Simulation summary

Q: What does DFT-PBEsol give for wz-ZnO (+2% biaxially strained (0001) film, concerted polarization flip through the flat-layered hexagonal structure) (remark: the same calculation in r2SCAN+rVV10 missed its lab check; real films switch at far lower fields)?
A: The intrinsic coercive field from the path's steepest slope (forward) is 19.2 MV/cm and the intrinsic coercive field from the path's steepest slope (backward) is 19.1 MV/cm.